{"formula": "the aqueous conversion of [SbF2(OH)(H2O)2] (distorted square pyramidal, singlet) to [SbF2(OH)] (trigonal pyramidal, singlet)", "case": "balanced by liquid water", "xc": "r2SCAN-D4/SMD//B3LYP-D4 with no outer waters", "remark": "not checked against measurements", "standard Gibbs energy change at 25 °C [kJ/mol]": -13.6}
{"formula": "aqueous conversion of [Hf(CO3)(OH)2(H2O)3] (pentagonal bipyramidal, singlet, ligand bound by 2 O) to [Hf(HCO3)(OH)3(H2O)2] (octahedral, singlet, ligand bound by 1 O, protonated at O)", "case": "balanced by liquid water; ligand, in any protonation state: carbonate", "xc": "ωB97M-V/SMD//B3LYP-D4 with no outer waters", "remark": "not checked against measurements", "standard Gibbs energy change at 25 °C [kJ/mol]": -0.9}